Computed values

Calculations on Hf-site Cu in baddeleyite-type HfO2 (charge 0, spin 1/2, about C1 symmetry, nucleus: O with 3 Hf at 2.06 to 2.16 Å and 1 O at 2.35 Å, 2.35 Å from the atom with the most spin) with DD-PBE0 on HSE06 geometries (remark: a lower, rearranged state exists) yield an isotropic ¹⁷O hyperfine coupling a of -34.9 MHz, an axial ¹⁷O hyperfine coupling b (A∥ = a + 2b) of -32.2 MHz, a quadrupole coupling eQVzz/h of ¹⁷O of -2.53 MHz and a net spin on the atom (in its Voronoi cell) of 0.190 electrons. Calculations on an In atom (bonded to 5 O at 2.06 to 2.25 Å) in amorphous 1:2:1 indium-gallium-zinc oxide (defect-free, quenched sample 3) with r2SCAN (remark: such values missed their lab check, which had only other elements; a learned potential made the glass) yield a quadrupole coupling C_Q of ¹¹⁵In of -300 MHz and a field-gradient asymmetry η of 0.24. Calculations on the gas-phase dissociative ionization e⁻ + BMe2(PH3) → BMe2⁺ + PH3 + 2 e⁻ with B2GP-PLYP-D3(BJ)//ωB97X-D3(BJ) (remark: not checked against measurements) yield a thermochemical threshold energy at 0 K of 6.89 eV. With r²SCAN+rVV10//rev-vdW-DF2, we obtain for C2H5 adsorbed on Al-terminated γ-TiAl(110) (remark: the same calculation in rev-vdW-DF2 missed its lab check; the slab's lower magnetic state isn't used) a formation energy (against CH4(g) and H2(g)) of 1.42 eV. With scalar-relativistic r²SCAN, we obtain for a free pair of neutral niobium and molybdenum atoms (lowest electronic state found) a highest occupied orbital energy (0.3 Å apart) of -2.84 eV, a highest occupied orbital energy (0.35 Å apart) of -3.07 eV, a highest occupied orbital energy (0.4 Å apart) of -2.19 eV, a highest occupied orbital energy (0.45 Å apart) of -2.56 eV, a highest occupied orbital energy (0.5 Å apart) of -2.87 eV and a highest occupied orbital energy (0.6 Å apart) of -2.43 eV. With ωB97M-V//ωB97X-D3(BJ), we obtain for the gas-phase dissociative electron attachment e⁻ + Sb(SiMe3)2 → Sb(SiMe3)⁻ + SiMe3 (remark: not checked against measurements) a thermochemical threshold energy at 0 K of 1.09 eV. With ωB97M-V/SMD//B3LYP-D4 with 12 explicit outer waters plus a DLPNO-CCSD(T) correction found without them, we obtain for the aqueous half-reaction [Sn(C2O4)(OH)4]²⁻ + 2 H⁺ + 2 e⁻ ⇌ [Sn(C2O4)(OH)2]²⁻ + 2 H2O (ligand, in any protonation state: oxalate) (remark: the method's mean absolute error on like measurements is 0.09 V) a standard reduction potential vs SHE of -0.12 V. With LAK on r²SCAN geometries, we obtain for an O atom (bonded to 2 In and 2 Zn at 2.03 to 2.15 Å) in amorphous InGaZnO4 cooled from the melt at 270 K/ps (defect-free, quenched sample 2) (remark: such values missed their lab check; a learned potential made the glass) a quadrupole coupling C_Q of ¹⁷O of 3.94 MHz. With CCSD(T)//ωB97X-D3(BJ), we obtain for the gas-phase dissociation SbH2(NHMe) → SbH2 + NHMe (remark: not checked against measurements) a bond dissociation energy at 0 K of 2.33 eV. With harmonic transition-state theory on r²SCAN+rVV10//rev-vdW-DF2, we obtain for CH3C(CH2)OH* + O* → CH3C(CH)OH* + OH* on Ru(0001) (remark: the same calculation in rev-vdW-DF2 missed its lab check on barriers) a log10 of the forward rate constant in s⁻¹ (200 °C, per site at unit coverages) of -0.9, a log10 of the forward rate constant in s⁻¹ (300 °C, per site at unit coverages) of 1.6, a log10 of the forward rate constant in s⁻¹ (400 °C, per site at unit coverages) of 3.4 and a log10 of the backward rate constant in s⁻¹ (300 °C, per site at unit coverages) of 4.0. With DLPNO-CCSD(T)/CBS//B3LYP-D4 plus ωB97M-V/SMD solvation, we obtain for SiH(SiH3)2-F + H2O (aqueous Si-F cleavage assisted by HF, cluster model of halogen-etched Si) (3 further explicit waters, etchant at 1 mol/L, direct path with no adduct) (remark: this method missed its lab check) a Gibbs energy barrier at 25 °C (largest rise from the reactants or any minimum reached first) of 85.7 kJ/mol and a log10 of the Eyring rate per bond in s⁻¹ (25 °C, 1 mol/L of etchant) of -2.2. Calculations on the reaction O-AlMe(OiPr)* + O → O-Al(OiPr)(CH2)* + OH (hydrogen abstraction by a radical; following O-H* + AlMe2(OiPr) → O-AlMe(OiPr)* + CH4; the grafted Al is bonded to one O and one OH of the surface) on α-cristobalite SiO2(101) with 4.9 single Si-OH groups per nm² (1.63 nm² cell) with transition-state theory on HSE06-D3(BJ)//r²SCAN+rVV10 (remark: not checked against measurements; a lower path may exist) yield a log10 of the rate of crossing the barrier in s⁻¹ (from the gas at 1 Torr, per free site, 100 °C) of 4.4, a log10 of the rate of crossing the barrier in s⁻¹ (from the gas at 1 Torr, per free site, 200 °C) of 4.4, a log10 of the rate of crossing the barrier in s⁻¹ (from the gas at 1 Torr, per free site, 300 °C) of 4.4 and a log10 of the rate of crossing the barrier in s⁻¹ (from the gas at 1 Torr, per free site, 400 °C) of 4.5. With PBEsol on r²SCAN+rVV10 geometries, we obtain for a free-standing (110) film of 4 cation layers cut from rutile (P42/mnm) TiO2 (2×1 cell, with 2 H2O taken up on each face per 38 Å² cell) (remark: not checked against measurements; sensitive to the arrangement of H) a magnitude of the difference between its faces' vacuum levels of 0.00 eV. Calculations on cyclo[CH2CH2CH2CH2CHCH] adsorbate on the Si-terminated (112) facet of tetragonal WSi2 with detailed balance with unit sticking on rev-vdW-DF2 (remark: this method missed its lab check on binding energies) yield a log10 of the desorption rate constant in s⁻¹ (200 °C) of 4.3, a log10 of the desorption rate constant in s⁻¹ (300 °C) of 6.7 and a log10 of the desorption rate constant in s⁻¹ (400 °C) of 8.3. With HSE06+D3(BJ), we obtain for a Se vacancy with added 2 H near the interface of amorphous HfO2 on monolayer WSe2 (1.6 Å into the monolayer WSe2 from interface 1) (remark: one site in one model; this method missed its lab check) an isotropic W-183 hyperfine coupling of the atom with the most spin (charge state -3) of -37.5 MHz. Calculations on gaseous RhClBr (name: bromochlororhodium) with PBE0-D3(BJ)//ωB97X-D3(BJ) (remark: not checked against measurements) yield a vertical ionization energy of 9.73 eV, a vertical electron affinity of 3.15 eV, an adiabatic electron affinity of 3.24 eV and an anion vertical detachment energy of 3.36 eV.